compound, case, method, remark, isotropic ⁶⁹Ga hyperfine coupling [MHz], principal ⁶⁹Ga hyperfine value (smallest in size) [MHz], principal ⁶⁹Ga hyperfine value (middle in size) [MHz], principal ⁶⁹Ga hyperfine value (largest in size) [MHz]
amorphous InGaZnO4 (cooled at 3 K/ps), "Ga atom (neighbours O at 1.84, 1.89 and 1.89 Å; nearest metal Zn at 2.95 Å; 1.84 Å from the defect) with the most spin in its sphere at an O vacancy (charge +1; the missing O was bonded to 1 Ga and 2 Zn; nearest metals Ga at 1.8 Å, Zn at 2.1 Å, Zn at 2.1 Å, Zn at 3.2 Å and Zn at 3.5 Å)", DFT (r2SCAN), not checked against measurements; a learned potential made the glass; this method's Ga and In couplings were 30 to 70% too small in two measured radicals; the isotropic part lacks core polarization; this form is never the stable one in HSE06, 2212, 2139, 2139, 2360
amorphous gallium zinc oxide with an atomic Ga:Zn ratio of 1:2, "Ga atom (neighbours O at 1.82, 1.87 and 1.90 Å; nearest metal Zn at 2.74 Å; 2.55 Å from the defect) with the most spin in its sphere at interstitial H (charge 0; as a hydroxyl; nearest metals Ga at 2.4 Å, Zn at 2.5 Å, Ga at 2.6 Å, Zn at 2.7 Å and Zn at 2.8 Å)", LAK on r2SCAN geometries, not checked against measurements; a learned potential made the glass; the isotropic part lacks core polarization; this form is never the stable one in HSE06, 1796, 1728, 1729, 1932
amorphous In-Ga-Zn oxide (In:Ga:Zn = 1:3:2), "Ga atom (neighbours O at 1.85, 1.88, 1.88 and 1.94 Å; nearest metal Ga at 2.89 Å; 2.43 Å from the defect) at interstitial H (charge 0; as H on metal; nearest metals Zn at 1.8 Å, Ga at 2.4 Å, Ga at 2.6 Å, Ga at 3.1 Å and Ga at 3.3 Å)", DFT (r2SCAN), a learned potential made the glass; this method's Ga and In couplings were 30 to 70% too small in two measured radicals; the isotropic part lacks core polarization; this form is never the stable one in HSE06, -39.9, -36.3, -41.4, -41.9
amorphous In-Ga-Zn oxide (In:Ga:Zn = 1:3:6), "Ga atom (neighbours O at 1.87, 1.88 and 1.97 Å; nearest metal Ga at 2.63 Å; 1.12 Å from the defect) with the most spin in its sphere at an O vacancy (charge +1; the missing O was bonded to 2 Ga and 1 Zn; nearest metals Ga at 1.1 Å, Ga at 2.1 Å, Zn at 2.4 Å, Zn at 3.1 Å and Zn at 3.6 Å)", DFT (r2SCAN), not checked against measurements; a learned potential made the glass; this method's Ga and In couplings were 30 to 70% too small in two measured radicals; the isotropic part lacks core polarization; this form is never the stable one in HSE06, 914, 850, 858, 1033